Computed values

At the rev-vdW-DF2 level, CH2CHCHO_ads on copper (111) shows a shortest interfacial C–Cu bond, adsorbate C to surface Cu of 2.06 Å, a shortest interfacial O–Cu bond, adsorbate O to surface Cu of 2.11 Å, a d_max(C-H) within the adsorbate of 1.10 Å, a longest intra-adsorbate C-C bond length of 1.44 Å and a length of the C–O bond in the adsorbed state of 1.33 Å.